{"compound": "Cu2InBS4", "space_group": "No. 82", "system": "temperature: 300, mass of: B, mass: 114.8", "method": "Boltzmann equation in r2SCAN, with B's mass set to 114.8", "off-diagonal share of the phonon thermal conductivity at 300 K from r2SCAN Boltzmann transport with one atomic species assigned a different mass [%]": 3.66, "r2SCAN BTE 4ph share of heat-carrying phonon scattering at T = 300 K with mass substitution on one element [%]": 9.5, "mean free path above which phonons carry half of the heat at 300 K (Boltzmann transport equation, r²SCAN, altered mass for one element) [nm]": 62.3, "a-axis lattice thermal conductivity κ_lat at 300 K with mass substitution on one element (r2SCAN, phonon BTE) [W/m·K]": 4.17, "κL along b at 300 K (r2SCAN, phonon BTE, modified mass for one element) [W/m·K]": 4.17, "κph ∥ c (300 K, phonon BTE, DFT-r2SCAN, modified mass for one element) [W/m·K]": 3.98}
{"compound": "GeS2", "space_group": "Fdd2", "system": "temperature: 300, mass of: S, mass: 79.0", "method": "Boltzmann equation in r2SCAN, with S's mass set to 79", "off-diagonal share of the phonon thermal conductivity at 300 K from r2SCAN Boltzmann transport with one atomic species assigned a different mass [%]": 19.00, "r2SCAN BTE 4ph share of heat-carrying phonon scattering at T = 300 K with mass substitution on one element [%]": 33.0, "mean free path above which phonons carry half of the heat at 300 K (Boltzmann transport equation, r²SCAN, altered mass for one element) [nm]": 6.5, "a-axis lattice thermal conductivity κ_lat at 300 K with mass substitution on one element (r2SCAN, phonon BTE) [W/m·K]": 1.00, "κL along b at 300 K (r2SCAN, phonon BTE, modified mass for one element) [W/m·K]": 0.77, "κph ∥ c (300 K, phonon BTE, DFT-r2SCAN, modified mass for one element) [W/m·K]": 0.45}
{"compound": "Sr2ScGaO5", "space_group": "Ima2", "system": "temperature: 300, mass of: Ga, mass: 300.0", "method": "Boltzmann equation in r2SCAN, with Ga's mass set to 300", "off-diagonal share of the phonon thermal conductivity at 300 K from r2SCAN Boltzmann transport with one atomic species assigned a different mass [%]": 16.15, "r2SCAN BTE 4ph share of heat-carrying phonon scattering at T = 300 K with mass substitution on one element [%]": 9.1, "mean free path above which phonons carry half of the heat at 300 K (Boltzmann transport equation, r²SCAN, altered mass for one element) [nm]": 30.0, "a-axis lattice thermal conductivity κ_lat at 300 K with mass substitution on one element (r2SCAN, phonon BTE) [W/m·K]": 2.69, "κL along b at 300 K (r2SCAN, phonon BTE, modified mass for one element) [W/m·K]": 2.95, "κph ∥ c (300 K, phonon BTE, DFT-r2SCAN, modified mass for one element) [W/m·K]": 2.97}
{"compound": "zinc-blende ZnTe", "system": "temperature: 300, grain: 20, mass of: Zn, mass: 24.3", "method": "Boltzmann equation in r2SCAN+rVV10, with Zn's mass set to 24.3", "off-diagonal share of the phonon thermal conductivity at 300 K from r2SCAN Boltzmann transport with one atomic species assigned a different mass [%]": 1.05, "r2SCAN BTE 4ph share of heat-carrying phonon scattering at T = 300 K with mass substitution on one element [%]": 23.4, "mean free path above which phonons carry half of the heat at 300 K (Boltzmann transport equation, r²SCAN, altered mass for one element) [nm]": 152.0, "a-axis lattice thermal conductivity κ_lat at 300 K with mass substitution on one element (r2SCAN, phonon BTE) [W/m·K]": 26.25, "κL along b at 300 K (r2SCAN, phonon BTE, modified mass for one element) [W/m·K]": 26.25, "κph ∥ c (300 K, phonon BTE, DFT-r2SCAN, modified mass for one element) [W/m·K]": 26.25}
{"compound": "M-type lutetium orthotantalate", "space_group": "No. 15", "system": "temperature: 300, mass of: Ta, mass: 92.9", "method": "Boltzmann equation in r2SCAN, with Ta's mass set to 92.9", "off-diagonal share of the phonon thermal conductivity at 300 K from r2SCAN Boltzmann transport with one atomic species assigned a different mass [%]": 6.99, "r2SCAN BTE 4ph share of heat-carrying phonon scattering at T = 300 K with mass substitution on one element [%]": 5.3, "mean free path above which phonons carry half of the heat at 300 K (Boltzmann transport equation, r²SCAN, altered mass for one element) [nm]": 26.6, "a-axis lattice thermal conductivity κ_lat at 300 K with mass substitution on one element (r2SCAN, phonon BTE) [W/m·K]": 6.34, "κL along b at 300 K (r2SCAN, phonon BTE, modified mass for one element) [W/m·K]": 4.53, "κph ∥ c (300 K, phonon BTE, DFT-r2SCAN, modified mass for one element) [W/m·K]": 6.49}
{"compound": "Zn3BeO4", "space_group": "I-42m", "system": "temperature: 300, grain: 20, mass of: Be, mass: 65.4", "method": "Boltzmann equation in r2SCAN, with Be's mass set to 65.4", "off-diagonal share of the phonon thermal conductivity at 300 K from r2SCAN Boltzmann transport with one atomic species assigned a different mass [%]": 1.00, "r2SCAN BTE 4ph share of heat-carrying phonon scattering at T = 300 K with mass substitution on one element [%]": 7.0, "mean free path above which phonons carry half of the heat at 300 K (Boltzmann transport equation, r²SCAN, altered mass for one element) [nm]": 130.2, "a-axis lattice thermal conductivity κ_lat at 300 K with mass substitution on one element (r2SCAN, phonon BTE) [W/m·K]": 27.80, "κL along b at 300 K (r2SCAN, phonon BTE, modified mass for one element) [W/m·K]": 27.80, "κph ∥ c (300 K, phonon BTE, DFT-r2SCAN, modified mass for one element) [W/m·K]": 24.91}
{"compound": "MgBeSn2P4", "space_group": "I-4", "system": "temperature: 300, mass of: Mg, mass: 112.4", "method": "Boltzmann equation in r2SCAN, with Mg's mass set to 112.4", "off-diagonal share of the phonon thermal conductivity at 300 K from r2SCAN Boltzmann transport with one atomic species assigned a different mass [%]": 0.26, "r2SCAN BTE 4ph share of heat-carrying phonon scattering at T = 300 K with mass substitution on one element [%]": 7.0, "mean free path above which phonons carry half of the heat at 300 K (Boltzmann transport equation, r²SCAN, altered mass for one element) [nm]": 333.8, "a-axis lattice thermal conductivity κ_lat at 300 K with mass substitution on one element (r2SCAN, phonon BTE) [W/m·K]": 20.86, "κL along b at 300 K (r2SCAN, phonon BTE, modified mass for one element) [W/m·K]": 20.86, "κph ∥ c (300 K, phonon BTE, DFT-r2SCAN, modified mass for one element) [W/m·K]": 18.65}
{"compound": "cubic CdO2", "space_group": "Pa-3", "system": "temperature: 300, mass of: O, mass: 8.0", "method": "Boltzmann equation in r2SCAN, with O's mass set to 8", "off-diagonal share of the phonon thermal conductivity at 300 K from r2SCAN Boltzmann transport with one atomic species assigned a different mass [%]": 2.62, "r2SCAN BTE 4ph share of heat-carrying phonon scattering at T = 300 K with mass substitution on one element [%]": 7.4, "mean free path above which phonons carry half of the heat at 300 K (Boltzmann transport equation, r²SCAN, altered mass for one element) [nm]": 87.4, "a-axis lattice thermal conductivity κ_lat at 300 K with mass substitution on one element (r2SCAN, phonon BTE) [W/m·K]": 12.95, "κL along b at 300 K (r2SCAN, phonon BTE, modified mass for one element) [W/m·K]": 12.95, "κph ∥ c (300 K, phonon BTE, DFT-r2SCAN, modified mass for one element) [W/m·K]": 12.95}
{"compound": "Mg4ZnS5", "space_group": "No. 160", "system": "temperature: 300, grain: 20, mass of: Zn, mass: 24.3", "method": "Boltzmann equation in r2SCAN+rVV10, with Zn's mass set to 24.3", "off-diagonal share of the phonon thermal conductivity at 300 K from r2SCAN Boltzmann transport with one atomic species assigned a different mass [%]": 1.18, "r2SCAN BTE 4ph share of heat-carrying phonon scattering at T = 300 K with mass substitution on one element [%]": 11.8, "mean free path above which phonons carry half of the heat at 300 K (Boltzmann transport equation, r²SCAN, altered mass for one element) [nm]": 55.3, "a-axis lattice thermal conductivity κ_lat at 300 K with mass substitution on one element (r2SCAN, phonon BTE) [W/m·K]": 29.31, "κL along b at 300 K (r2SCAN, phonon BTE, modified mass for one element) [W/m·K]": 29.31, "κph ∥ c (300 K, phonon BTE, DFT-r2SCAN, modified mass for one element) [W/m·K]": 23.47}
{"compound": "Y2O2(O2)", "space_group": "No. 12", "system": "temperature: 300, mass of: O, mass: 64.0", "method": "Boltzmann equation in r2SCAN, with O's mass set to 64", "off-diagonal share of the phonon thermal conductivity at 300 K from r2SCAN Boltzmann transport with one atomic species assigned a different mass [%]": 1.81, "r2SCAN BTE 4ph share of heat-carrying phonon scattering at T = 300 K with mass substitution on one element [%]": 6.5, "mean free path above which phonons carry half of the heat at 300 K (Boltzmann transport equation, r²SCAN, altered mass for one element) [nm]": 20.3, "a-axis lattice thermal conductivity κ_lat at 300 K with mass substitution on one element (r2SCAN, phonon BTE) [W/m·K]": 13.19, "κL along b at 300 K (r2SCAN, phonon BTE, modified mass for one element) [W/m·K]": 11.68, "κph ∥ c (300 K, phonon BTE, DFT-r2SCAN, modified mass for one element) [W/m·K]": 12.37}
{"compound": "Sr4SiP4", "space_group": "P-43n", "system": "temperature: 300, mass of: Sr, mass: 137.3", "method": "Boltzmann equation in r2SCAN+rVV10, with Sr's mass set to 137.3", "off-diagonal share of the phonon thermal conductivity at 300 K from r2SCAN Boltzmann transport with one atomic species assigned a different mass [%]": 8.46, "r2SCAN BTE 4ph share of heat-carrying phonon scattering at T = 300 K with mass substitution on one element [%]": 5.0, "mean free path above which phonons carry half of the heat at 300 K (Boltzmann transport equation, r²SCAN, altered mass for one element) [nm]": 156.7, "a-axis lattice thermal conductivity κ_lat at 300 K with mass substitution on one element (r2SCAN, phonon BTE) [W/m·K]": 4.43, "κL along b at 300 K (r2SCAN, phonon BTE, modified mass for one element) [W/m·K]": 4.43, "κph ∥ c (300 K, phonon BTE, DFT-r2SCAN, modified mass for one element) [W/m·K]": 4.43}
{"compound": "arsenopyrite-type RuSbTe", "system": "temperature: 300, mass of: Te, mass: 64.0", "method": "Boltzmann equation in r2SCAN, with Te's mass set to 64", "off-diagonal share of the phonon thermal conductivity at 300 K from r2SCAN Boltzmann transport with one atomic species assigned a different mass [%]": 0.51, "r2SCAN BTE 4ph share of heat-carrying phonon scattering at T = 300 K with mass substitution on one element [%]": 2.8, "mean free path above which phonons carry half of the heat at 300 K (Boltzmann transport equation, r²SCAN, altered mass for one element) [nm]": 87.3, "a-axis lattice thermal conductivity κ_lat at 300 K with mass substitution on one element (r2SCAN, phonon BTE) [W/m·K]": 16.98, "κL along b at 300 K (r2SCAN, phonon BTE, modified mass for one element) [W/m·K]": 17.44, "κph ∥ c (300 K, phonon BTE, DFT-r2SCAN, modified mass for one element) [W/m·K]": 17.79}
{"compound": "Mg3MoN4", "space_group": "No. 31", "system": "temperature: 300, mass of: Mg, mass: 65.4", "method": "Boltzmann equation in r2SCAN, with Mg's mass set to 65.4", "off-diagonal share of the phonon thermal conductivity at 300 K from r2SCAN Boltzmann transport with one atomic species assigned a different mass [%]": 0.95, "r2SCAN BTE 4ph share of heat-carrying phonon scattering at T = 300 K with mass substitution on one element [%]": 3.2, "mean free path above which phonons carry half of the heat at 300 K (Boltzmann transport equation, r²SCAN, altered mass for one element) [nm]": 165.0, "a-axis lattice thermal conductivity κ_lat at 300 K with mass substitution on one element (r2SCAN, phonon BTE) [W/m·K]": 32.66, "κL along b at 300 K (r2SCAN, phonon BTE, modified mass for one element) [W/m·K]": 28.48, "κph ∥ c (300 K, phonon BTE, DFT-r2SCAN, modified mass for one element) [W/m·K]": 33.84}
{"compound": "HgCdSeS", "space_group": "R3m", "system": "temperature: 300, mass of: Hg, mass: 112.4", "method": "Boltzmann equation in r2SCAN, with Hg's mass set to 112.4", "off-diagonal share of the phonon thermal conductivity at 300 K from r2SCAN Boltzmann transport with one atomic species assigned a different mass [%]": 7.34, "r2SCAN BTE 4ph share of heat-carrying phonon scattering at T = 300 K with mass substitution on one element [%]": 46.1, "mean free path above which phonons carry half of the heat at 300 K (Boltzmann transport equation, r²SCAN, altered mass for one element) [nm]": 7.6, "a-axis lattice thermal conductivity κ_lat at 300 K with mass substitution on one element (r2SCAN, phonon BTE) [W/m·K]": 1.42, "κL along b at 300 K (r2SCAN, phonon BTE, modified mass for one element) [W/m·K]": 1.42, "κph ∥ c (300 K, phonon BTE, DFT-r2SCAN, modified mass for one element) [W/m·K]": 1.03}
{"compound": "MgHgSi2As4", "space_group": "No. 82", "system": "temperature: 300, grain: 50, mass of: Hg, mass: 24.3", "method": "Boltzmann equation in r2SCAN, with Hg's mass set to 24.3", "off-diagonal share of the phonon thermal conductivity at 300 K from r2SCAN Boltzmann transport with one atomic species assigned a different mass [%]": 0.92, "r2SCAN BTE 4ph share of heat-carrying phonon scattering at T = 300 K with mass substitution on one element [%]": 20.6, "mean free path above which phonons carry half of the heat at 300 K (Boltzmann transport equation, r²SCAN, altered mass for one element) [nm]": 115.6, "a-axis lattice thermal conductivity κ_lat at 300 K with mass substitution on one element (r2SCAN, phonon BTE) [W/m·K]": 9.75, "κL along b at 300 K (r2SCAN, phonon BTE, modified mass for one element) [W/m·K]": 9.75, "κph ∥ c (300 K, phonon BTE, DFT-r2SCAN, modified mass for one element) [W/m·K]": 8.11}
{"compound": "Zn5Te4S", "space_group": "No. 82", "system": "temperature: 300, mass of: S, mass: 127.6", "method": "Boltzmann equation in r2SCAN, with S's mass set to 127.6", "off-diagonal share of the phonon thermal conductivity at 300 K from r2SCAN Boltzmann transport with one atomic species assigned a different mass [%]": 1.26, "r2SCAN BTE 4ph share of heat-carrying phonon scattering at T = 300 K with mass substitution on one element [%]": 13.9, "mean free path above which phonons carry half of the heat at 300 K (Boltzmann transport equation, r²SCAN, altered mass for one element) [nm]": 208.0, "a-axis lattice thermal conductivity κ_lat at 300 K with mass substitution on one element (r2SCAN, phonon BTE) [W/m·K]": 13.07, "κL along b at 300 K (r2SCAN, phonon BTE, modified mass for one element) [W/m·K]": 13.07, "κph ∥ c (300 K, phonon BTE, DFT-r2SCAN, modified mass for one element) [W/m·K]": 12.47}